First-principles data

## Hf₃SiO₈ [Cmmm]
MACE-MPA-0 (machine-learned potential) results
formation energy: -3.38 eV per atom

## niobium diarsenide (NbAs₂) [C2/m], (100) surface, film thickness 8.2 Å
PET-MAD-S 1.6 (machine-learned potential) results
surface energy: 1.46 J/m²

## GaAlAsBi (112̄0) [R3m], film thickness 8.6 Å
PBE+D3(BJ) results
ionization energy: 4.51 eV

## HfZrH₄ (010) [C2/m], film thickness 3.5 Å
GGA-PBE results
distance between the film's outermost nuclei: 2.101 Å
shortest distance between two atoms: 1.959 Å